{"compound": "amorphous Si0.6Al0.4O1.668N0.088", "method": "r²SCAN+rVV10", "remark": "a learned potential made the glass; this method failed its lab check; its conductivities tend to be low", "Allen-Feldman thermal conductivity (600 K) [W/(m K)]": 1.21}
{"compound": "amorphous Si64C26O10 (density 2.358 g/cm³)", "method": "r²SCAN+rVV10", "remark": "a learned potential made the glass", "harmonic heat capacity (500 K) [J/(g K)]": 0.937, "harmonic heat capacity (600 K) [J/(g K)]": 0.980}